Simulation summary

With r2SCAN, we obtain for a (11-20)-oriented surface of MgNi₄P₂ (magnesium nickel phosphide) in No. 166 (9.4 Å film) an average nearest-neighbor distance of 2.281 Å, a z_max − z_min of the slab's atomic positions of 7.845 Å and a separation of the closest pair of atoms of 2.185 Å. With PBEsol, we obtain for a neutral oxygen-site vacancy (V(O)) (next to 1 Ga) in ScInGa₂O₆ (scandium indium gallium oxide) in No. 8 (30-atom cell, from the pure elements) a ΔEf of 4.44 eV. With PBEsol, we obtain for a (11-20)-oriented surface of Sr₂Ca₄La intermetallic in No. 156 (7.8 Å film) a vacuum work function of 2.67 eV. With r2SCAN, we obtain for the (11-20) surface of IrRhNi2Al4 in R-3m (10.4 Å film) a vacuum work function of 4.94 eV. With rMS-RPBEl, we obtain for a (100)-oriented surface of GaI₂ (gallium diiodide) in No. 5 (20.6 Å film) an ionisation energy of 6.46 eV. With HSE06, we obtain for a zinc substitutional on silicon (Zn(Si)) in TiSi₂ (titanium disilicide) in No. 153 (1 in 18) an energy of substitution of 1.56 eV. With LDA, we obtain for a (11-20)-oriented surface of Ag₃Cu₂Al₃ intermetallic in No. 156 (4.3 Å film) (remark: doubtful: it includes the strain energy of another functional's geometry) a surface energy γ of 1.49 J m⁻². With PBE0@PBE, we obtain for GeSiO₄(001) in No. 113 (16.8 Å film) a CBM depth below vacuum of 4.38 eV. Calculations on a 2D sheet of MoReS₄ (molybdenum rhenium sulfide) in No. 6 (1 layer) with optPBE-vdW yield an ionisation energy of 4.88 eV. With HSE12s, we obtain for ZrCoC (zirconium cobalt carbide) in No. 189 a calculated energy gap of 0.00 eV. With PBEsol, we obtain for a silicon substitutional on phosphorus (Si(P)) (site 2 of 2) in Ga₄P₃Sb in No. 121 (1 in 12) a calculated maximum bandgap in the neighbourhood of the Fermi energy of 0.468 eV and a calculated energy separation between the highest filled and lowest empty states of 0.000 eV. With HSE06, we obtain for a neutral Pd vacancy (site 3 of 4) in PtPd9Au2 in P4/mmm (24-atom cell, from the pure elements) (remark: doubtful: it includes the strain energy of another functional's geometry) a ΔEf of 1.11 eV. Calculations on a (110)-oriented surface of Ca₅Au₄Ge (calcium gold germanide) in No. 123 (7.5 Å film) with HISS (remark: doubtful: it includes the strain energy of another functional's geometry) yield a surface energy γ of 0.63 J m⁻². With HSE06, we obtain for Ga₂AlN₂P(100) in No. 44 (6.8 Å film) a surface energy γ of 1.01 J m⁻². With BLYP, we obtain for the (001) surface of WPd12 in Im-3 (11.0 Å film) a vacuum work function of 4.61 eV. With HSE06, we obtain for a (010)-oriented surface of Ca₂LaTaO₆ (calcium lanthanum tantalum oxide) in No. 12 (5.9 Å film) a calculated energy gap of 3.88 eV. Calculations on Mg₁₅AgSi₈ (magnesium silver silicide) in No. 8 with HSEsol yield a DOS within ~0.4 eV of EF of 0.192 states/eV per atom. With HSE06, we obtain for a zinc substitutional on silver (Zn(Ag)) (next to 5 Ag and 7 Pt) in Pt₇Ag₅ intermetallic in No. 10 (1 in 10) an energy of substitution of -1.26 eV. With PET-OMAD-S (machine-learned potential), we obtain for a lead substitutional on aluminum (Pb(Al)) (site 3 of 4) in GaAl₂N₂P in No. 156 (1 in 16) an energy of substitution of 3.53 eV. With HSE06, we obtain for Ga₄BP₄Sb in No. 160 (remark: doubtful: it includes the strain energy of another functional's geometry) a ΔEf of -0.17 eV atom⁻¹. With PBEsol, we obtain for a neutral iridium-site vacancy (V(Ir)) in cubic Laves phase ScIr₂ (24-atom cell) a DOS within ~0.4 eV of EF of 0.798 states/eV per atom. Calculations on TiCoGe (titanium cobalt germanide) in No. 186 with LDA yield a DOS within ~0.2 eV of EF of 0.997 states/eV per atom. Calculations on a (10-10)-oriented surface of BaCaF₂ (barium calcium fluoride) in No. 166 (7.5 Å film) with HSE06 yield a vacuum work function of 2.37 eV. With r2SCAN, we obtain for a (11-20)-oriented surface of Ba₂Pd₆AlSb (barium palladium aluminum antimonide) in No. 166 (13.7 Å film) (remark: doubtful: the cells may differ in a second way, such as a distortion that only some of them made, so their differences needn't come from the stated change) a surface energy γ of 0.86 J m⁻². Calculations on AgCd₂BSe₄ in No. 82 with PBEsol yield an atomic volume of 23.3 Å³/atom. Calculations on a molybdenum substitutional on vanadium (Mo(V)) (next to 12 V and 2 Zn) in V₈Zn intermetallic in No. 139 (1 in 24) with r2SCAN yield a unit cell dimension a of 8.857 Å, a c of 3.079 Å, an average distance from the dopant site to its 14 nearest neighbors of 2.783 Å and an atomic volume change ΔΩ/Ω0 of 0.688 %. Calculations on Ni5Si in C2/m with PBEsol yield a unit cell dimension a of 7.647 Å, a b lattice parameter of 3.495 Å, a c of 4.880 Å, a density of 8.591 g/cm^3, an average nearest-neighbor distance of 2.420 Å and a mean separation ⟨d⟩ between silicon and its 12 closest neighbors of 2.443 Å. Calculations on TlAsSe3 in P21 with HSE06 yield a calculated energy gap of 1.27 eV. With rMS-RPBEl, we obtain for a neutral zirconium-site vacancy (V(Zr)) in ZrCu₂Zn intermetallic in No. 225 (32-atom cell) a DOS within ~0.4 eV of EF of 0.495 states/eV per atom. Calculations on Sc₆RuIr₄ intermetallic in No. 71 with HSE06 yield a ΔEf of -1.04 eV atom⁻¹. With r2SCAN, we obtain for MgMnAu₂ intermetallic in No. 123 a DOS within ~0.4 eV of EF of 0.342 states/eV per atom, a spin polarisation in the vicinity of the Fermi level of -20.41 % and a largest atomic spin magnetic moment of 4.314 μ_B. Calculations on a neutral tin-site vacancy (V(Sn)) in Li₂MnSnSe₄ (lithium manganese tin selenide) in No. 82 (32-atom cell, from the pure elements) with r2SCAN+rVV10 (remark: doubtful: it includes the strain energy of another functional's geometry) yield a ΔEf of 5.35 eV.